DFT results

Task: estimate the PET-OMat-S (machine-learned potential) result for Sc2AgLi (space group Cmcm) (remark: without LO-TO splitting).
Answer: highest Γ-point phonon frequency 360 cm⁻¹

Task: estimate the SevenNet-l3i5+D3(BJ) (machine-learned potential) result for trigonal NaMgAsI$_{6}$ (space group P312, #149) (remark: without LO-TO splitting).
Answer: highest Γ-point phonon frequency 212 cm⁻¹

Q: What does GFN1-xTB (tight binding) give for W4PtGaS8 (space group F-43m) (remark: without LO-TO splitting)?
A: The highest Γ-point phonon frequency is 598 cm⁻¹.

Q: What does PET-OMat-S (machine-learned potential) give for ScCoAlGa (space group Cmc21) (remark: without LO-TO splitting)?
A: The highest Γ-point phonon frequency is 322 cm⁻¹.

Task: estimate the SevenNet-0 (machine-learned potential) result for orthorhombic Sc$_{2}$Al$_{2}$B$_{3}$N$_{7}$ (space group Imm2, #44) (remark: without LO-TO splitting).
Answer: highest Γ-point phonon frequency 948 cm⁻¹

Task: estimate the MACE-MPA-0 (machine-learned potential) result for Zr2TaNi4Si4 (space group Imm2) (remark: without LO-TO splitting).
Answer: highest Γ-point phonon frequency 380 cm⁻¹

Task: estimate the MACE-MPA-0 (machine-learned potential) result for BaLaZnNbO6 (space group P1) (remark: without LO-TO splitting).
Answer: highest Γ-point phonon frequency 720 cm⁻¹

Task: estimate the r2SCAN result for tetragonal Au$_{2}$NiSn (space group P4/nmm, #129) (remark: without LO-TO splitting).
Answer: highest Γ-point phonon frequency 200 cm⁻¹

Task: estimate the PBEsol result for rhombohedral Cd$_{3}$MgS$_{2}$Te$_{2}$ (space group R3m, #160) (remark: without LO-TO splitting).
Answer: highest Γ-point phonon frequency 358 cm⁻¹

Q: What does PBEsol give for tetragonal K$_{2}$PbBr$_{6}$ (space group I4/m, #87) (remark: without LO-TO splitting)?
A: The highest Γ-point phonon frequency is 169 cm⁻¹.

Task: estimate the PET-OMat-S (machine-learned potential) result for monoclinic HfTaNb$_{2}$O$_{8}$ (space group C2/m, #12) (remark: without LO-TO splitting).
Answer: highest Γ-point phonon frequency 686 cm⁻¹

Q: What does PET-MAD-S 1.6 (machine-learned potential) give for tetragonal Nb$_{2}$WAl (space group P4/mmm, #123) (remark: without LO-TO splitting)?
A: The highest Γ-point phonon frequency is 291 cm⁻¹.